DFT results

Q: What does r²SCAN give for the (103) face of CaGe₂Pt (space group Immm)?
A: The surface energy per unit area is 0.87 J m-2.

Q: What does r2SCAN+rVV10 give for the (10-1) surface of Hf2CuAs (space group P21/m)?
A: The surface energy per unit area is 1.71 J m-2.